At the r²SCAN+rVV10 level, a-AlGeSiLaOx (Al:Ge:Si:La = 33:28:26:13) (remark: a learned potential made the glass) shows a density of 3.734 g/cm³, a Young's modulus of 84.950 GPa, a mean coordination of the cations of 4.668, a mean bond length of 1.904 Å and a formation energy of -2.768 eV/atom.
At the r²SCAN+rVV10 level, a-Sb–Te–S (11 at.% Sb, 82 at.% Te and 7 at.% S) (remark: a learned potential made the glass) shows a density of 5.658 g/cm³, a Young's modulus of 20.201 GPa, a mean coordination of 2.369, a mean bond length of 2.824 Å and a formation energy of 0.073 eV/atom.
According to r²SCAN+rVV10, amorphous Sn58Ge28In14 oxide (remark: a learned potential made the glass) has a density of 6.00 g/cm³.
At the r²SCAN+rVV10 level, a-In–Te–Se (18 at.% In, 70 at.% Te and 12 at.% Se) (remark: a learned potential made the glass) shows a density of 5.727 g/cm³, a Young's modulus of 21.093 GPa, a mean coordination of 2.893, a mean bond length of 2.825 Å and a formation energy of -0.122 eV/atom.